Simulation summary

Q: What does PBEsol give for orthorhombic PbZn2STe2 (Imm2, No. 44) (remark: doubtful)?
A: The mean electron mass is 0.27 m_e.